Computed values

Crystal & Symmetry & Theory & Remark & Mixing enthalpy with respect to Fm3̄m NaCl and Fm3̄m NaBr [meV/atom] \\
\hline
Na4Br3Cl & Pm-3m & PBE & doubtful: it includes the strain energy of another functional's geometry & 8.360 \\